In₄SeS₃ (space group P6₃/mmc); r²SCAN+rVV10; cell volume per atom 27 A^3/atom
Pa₂Te (space group P4/nmm); r²SCAN+D4; cell volume per atom 26 A^3/atom
Hf₂SnO₆ (space group Pbcn); r2SCAN; cell volume per atom 12 A^3/atom
Ti₂SnO₆ (space group C2/c); r2SCAN; cell volume per atom 11 A^3/atom
InGa₂P₃ (space group Imm2); r²SCAN+rVV10; cell volume per atom 22 A^3/atom
Be₁₂SiB₆ (space group Pmm2); r2SCAN; cell volume per atom 8 A^3/atom
CaLaTiWO6 (space group Pc); r²SCAN+U; cell volume per atom 12 A^3/atom
ScAlRhTa₃O₆F₁₂ (space group P1̄); r²SCAN+rVV10; cell volume per atom 15 A^3/atom
BaLaY₃Si₃O₁₃ (space group P1̄); r2SCAN; cell volume per atom 13 A^3/atom
CsCoMn₂O₆ (space group P3̄1m); r²SCAN+U; cell volume per atom 15 A^3/atom
SmBiO₃ (space group R3̄); HSE06; cell volume per atom 16 A^3/atom
MgPo₂ (space group Pnnm); r2SCAN; cell volume per atom 34 A^3/atom
Ca₂CrRe₂O₁₂ (space group C2/c); r2SCAN; cell volume per atom 14 A^3/atom
Sc₄GaS₃ (space group I4/mmm); r2SCAN; cell volume per atom 19 A^3/atom
In₈Sn₂O₁₅ (space group C2/c); HSE06; cell volume per atom 13 A^3/atom
Na₃Li₂Cu₃Ti₄O₁₂ (space group Cmcm); r²SCAN+U; cell volume per atom 11 A^3/atom
GaAl₂N₃ (space group Pnnm); r2SCAN; cell volume per atom 11 A^3/atom
BaCaAg₁₀ (space group P6/mmm); PBEsol; cell volume per atom 21 A^3/atom
AlB₃O₆ (space group P6₃/m); PBE0; cell volume per atom 11 A^3/atom
SnGe₄Si₃ (space group I4̄2m); HSE06; cell volume per atom 23 A^3/atom
Sc₃P₂S (space group Immm); r2SCAN; cell volume per atom 18 A^3/atom
Hf₅IrBi₂ (space group I4/mcm); r²SCAN+rVV10; cell volume per atom 21 A^3/atom
Hf₃Ru₃As₂Te (space group P6̄2m); r²SCAN+rVV10; cell volume per atom 17 A^3/atom
LiHo₂O₃ (space group Immm); r2SCAN; cell volume per atom 12 A^3/atom